DFT results

Crystal & Space group & Method & Remark & Formation energy from the elements [eV/atom] & lab value \\
\hline
MoRhCu$_2$ & P4/mmm & PET-MAD-S 1.6 (machine-learned potential) & - & 0.24 & - \\
aluminum chloride & R-3c & SCAN & doubtful: it includes the strain energy of another functional's geometry & -1.66 & AlCl3 (hexagonal): formation enthalpy = -704.2 kJ/mol (298 K) \\
Sc2Te2S & C2/c & LAK & doubtful: it includes the strain energy of another functional's geometry & -1.48 & - \\
Cd$_3$Zn$_3$S$_2$Te$_4$ & P3m1 & MACE-MPA-0 (machine-learned potential) & - & -0.50 & - \\
PdCu$_4$Sb & F$\bar{4}$3m & PET-OMAD-S (machine-learned potential) & - & -0.04 & - \\
VCr$_2$ & C2/m & MS-B86bl & doubtful: it includes the strain energy of another functional's geometry & 0.02 & - \\
SrYPtGa & Amm2 & PET-OMAD-S (machine-learned potential) & - & -0.72 & - \\
BeHg$_2$STe$_2$ & P3m1 & PBEsol & - & -0.09 & - \\